Calculated properties

[HSE06@PBE] monoclinic Ge4OS3 (Pm, monoclinic), under uniaxial strain of -2.4% in the [010] direction, other dimensions fixed (remark: doubtful: differences from other cells or methods may come from unequal k-meshes, smearings or other settings): calculated band gap = 1.1 eV
[PET-OMat-S (machine-learned potential)] hexagonal Ni2PrSi3 (P6/mmm, hexagonal): elastic constant C44 = 60.10 GPa
[vdW-DF-cx] orthorhombic Mn3Sb2Ta3 (Pmm2, orthorhombic): net magnetic moment = 0.7 μB per atom
[PBE] cubic O3SrTi (Pm-3m, cubic): lowest optical phonon at the zone centre (negative if imaginary) = -147.3 cm⁻¹